DFT results

Calculations on a vacant O site with 2 of the surrounding O atoms replaced by 2 N near the SiO2/InGaZnO4 interface (both amorphous, model 2) (distance from interface 2 into the amorphous InGaZnO4: 0.5 Å) with TASK (remark: one site in one model; a metastable level in HSE06; the defect moves or rebonds away from this site; includes a wider rearrangement of the stack; an unsure charge correction; the same calculation in HSE06 missed its lab check) yield a Fermi level above the amorphous InGaZnO4 VBM at which charge states +4 and +3 have equal formation energy of 1.16 eV and a Fermi level above the amorphous InGaZnO4 VBM at which charge states +2 and +1 have equal formation energy of 1.21 eV.
Calculations on H interstitial near the amorphous Al2O3/amorphous InGaZnO4 interface (distance to interface 2 = 5.2 Å, in a-Al2O3, CN(O) = 1 at q = +1, CN(Al) = 3 at q = -1) with HSE06 (remark: one site in one model; one charge is only metastable; this method missed its lab check) yield a Fermi level above the amorphous InGaZnO4 VBM at which charge states +1 and 0 have equal formation energy of 5.61 eV, a trap depth below the conduction band of amorphous InGaZnO4, +1/0 transition of -2.99 eV, a Fermi level above the amorphous Al2O3 VBM at which charge states +1 and 0 have equal formation energy of 5.30 eV and a trap depth below the conduction band of amorphous Al2O3, +1/0 transition of 0.14 eV.
Calculations on H interstitial near the amorphous HfO2/amorphous InGaZnO4 interface (5.4 Å from interface 2 in a-InGaZnO4, bonded to 1 O for q = +1 and to 1 O for q = -1) with HSE06 (remark: one site in one model; one charge is only metastable; the glass itself may hold the carrier; the H stays a proton, with its electrons on the stack's own atoms; its depth differs with its charge; this method missed its lab check) yield a Fermi level above the amorphous InGaZnO4 VBM at which charge states +1 and -1 have equal formation energy of 3.25 eV, a trap depth below the conduction band of amorphous InGaZnO4, +1/-1 transition of -0.63 eV, a Fermi level above the amorphous HfO2 VBM at which charge states +1 and -1 have equal formation energy of 2.70 eV and a trap depth below the conduction band of amorphous HfO2, +1/-1 transition of 2.86 eV.